Computed values

Q: What does r²SCAN give for NiAs-type aluminium arsenide [P63/mmc, hexagonal]?
A: The compliances at 0 K (S11 + S12) is 5.37 1/TPa, the compliances at 0 K (S13) is -1.56 1/TPa and the compliances at 0 K (S33) is 6.58 1/TPa.

Q: What does r²SCAN give for ZnAl4As4Se [R3m]?
A: The compliances at 0 K (S11 + S12) is 6.17 1/TPa, the compliances at 0 K (S13) is -1.54 1/TPa and the compliances at 0 K (S33) is 7.68 1/TPa.

Q: What does r²SCAN give for TiSi2-type titanium digermanide?
A: The compliances at 0 K (S11) is 4.74 1/TPa, the compliances at 0 K (S22) is 4.26 1/TPa, the compliances at 0 K (S33) is 3.48 1/TPa, the compliances at 0 K (S12) is -0.25 1/TPa, the compliances at 0 K (S13) is -1.23 1/TPa and the compliances at 0 K (S23) is -0.46 1/TPa.